DFT results

| formula | space group | case | method | remark | result |
|---|---|---|---|---|---|
| Ta₂Ni₃Ge | P6₃/mmc, hexagonal | (101̄0)-oriented surface, 12.6-Å-thick slab | r²SCAN | - | near-Fermi-level density of states (DOS, window half-width ≈ 0.2 eV) 1.339 states/eV per atom |
| Cs₂MnBr₆ | - | (111)-cut slab, roughly 12 angstroms thick, using the ordered phase's crystallographic axes, outermost cesium atoms replaced by potassium | GGA-PBEsol | - | E_vac − E_VBM 6.19 eV |
| LaCoAl | P21/c | (001) surface, 10.1 Å film | HSE | - | work function φ 3.01 eV |
| PdZn7 | Fm-3m | neutral O interstitial, 32-atom cell | vdW-DF2 | - | near-Fermi-level density of states (DOS, window half-width ≈ 0.4 eV) 0.268 states/eV per atom |
| Cd3Hg3S5Se | P1 | neutral Cd vacancy (site 3 of 3), 36-atom cell | GGA-PBEsol | - | calculated max. energy gap near E_F 0.279 eV; calculated electronic gap between occupied and empty levels 0.000 eV |
| Zr₆TiC₇ | R3̄m, rhombohedral | Nᵢ×, 42-atom simulation cell | GGA-PBEsol | - | near-Fermi-level density of states (DOS, window half-width ≈ 0.4 eV) 0.217 states/eV per atom |
| CdSn₄Te₅ | I4/m, tetragonal | - | PET-OMAD-S (machine-learned potential) | - | Hill shear modulus 20.24 GPa; VRH-averaged elastic modulus E 52.40 GPa; C11 92.49 GPa; C12 28.53 GPa; C13 7.88 GPa; C33 109.5 GPa |
| ScGaN₂ | C2/m, monoclinic | (010)-oriented surface, 7.7-Å-thick slab | GGA-PBEsol | doubtful: the cell's symmetry or starting geometry may have kept it from a lower structure | E_vac − E_VBM 4.12 eV |